Simulation summary

Q: What does r2SCAN+rVV10 give for TlNdSe2 in R-3m?
A: The Bader partial charge averaged over Tl sites is 0.57 e, the Bader partial charge averaged over Nd sites is 1.86 e and the Bader partial charge averaged over Se sites is -1.22 e.

Q: What does r2SCAN give for Rb3KTl2F6 in C2/m?
A: The Bader partial charge averaged over Rb sites is 0.88 e, the Bader partial charge averaged over K sites is 0.88 e, the Bader partial charge averaged over Tl sites is 0.82 e and the Bader partial charge averaged over F sites is -0.86 e.

Q: What does r2SCAN give for Cu3OF5 in P2_1, No. 4?
A: The Bader partial charge averaged over Cu sites is 1.48 e, the Bader partial charge averaged over O sites is -0.94 e and the Bader partial charge averaged over F sites is -0.70 e.

Task: estimate the r2SCAN result for Ba2Mg16In in R3m, No. 160.
Answer: Bader partial charge averaged over Ba sites 1.06 e and Bader partial charge averaged over In sites -2.13 e